Computed values

[MACE-MPA-0 (machine-learned potential)] CsRbHgSn (Amm2), neutral Cs monovacancy (V(Cs)), 32-atom host supercell, chemical potentials taken from the elemental phases: E_form = 0.61 eV